First-principles data

When a titanium atom occupying a hafnium lattice site (Ti_Hf) in monoclinic hafnium(IV) oxide (P2₁/c) (net magnetization 0 μB (q = 0), 1 μB (q = -1)) is calculated with HISS (remark: such values missed their lab check), the Eem^vert (e⁻ capture, initial q = 0) is 1.51 eV and the vertical electron photoionization energy of the defect in charge state -1 is 3.77 eV.